First-principles data

Within HISS, Os on the Hf site (Os<sub>Hf</sub>) in monoclinic HfO<sub>2</sub> (total magnetic moment 1 μB for q = -3 and 0 μB for q = -4, metastable configuration at q = -3) (remark: one charge is never the lowest (negative U); the host also self-traps holes; such values missed their lab check) is found to have a vertical emission energy for radiative capture of a hole by the defect in charge state -4 of 4.08 eV and a vertical optical transition energy for hole ionization at q = -3 of 6.13 eV.